Computed values

Na2LaYO4 (C2/m) by GGA-PBEsol => mean electron effective mass 0.45 m_e
cuprous aluminum tetrachloride (Cmmm, No. 65) by PBE+D3(BJ) => mean electron effective mass 0.41 m_e
ordered Zn₀.₅Hg₀.₅S (P4̄m2, No. 115) by GGA-PBEsol => mean electron effective mass 0.07 m_e
HfTi₂SiO₈ (C2/m, No. 12) by GGA-PBE (remark: doubtful) => mean electron effective mass 1.17 m_e
PbTiO₂Se (P4mm, No. 99) by GGA-PBEsol (remark: doubtful) => mean electron effective mass 0.83 m_e
SrPbTi₂O₆ (P4/mmm, No. 123), (001) biaxial strain, ε = -2% by LDA (remark: doubtful) => mean electron effective mass 0.59 m_e
Pb₄Sn₂Sb₂O₁₃ (Imm2, No. 44) by optB88-vdW => mean electron effective mass 0.33 m_e
LiSbCr4O8 (Imm2) by GGA-PBEsol => mean electron effective mass 0.83 m_e
ordered Ga₀.₅Al₀.₅As₀.₅P₀.₅ (Cm, No. 8), ε = +3% along [100], all other strain components zero by LAK => mean electron effective mass 0.39 m_e
aluminum tantalate (P4̄m2, No. 115), P = 12 GPa by r²SCAN (remark: doubtful) => mean electron effective mass 0.88 m_e
ordered SrZr₀.₅Hf₀.₅O₃ (I4/m, No. 87) by GGA-PBE => mean electron effective mass 0.67 m_e
Sr₂TiSnO₆ (P4/mmm, No. 123) by SCAN (remark: doubtful) => mean electron effective mass 0.70 m_e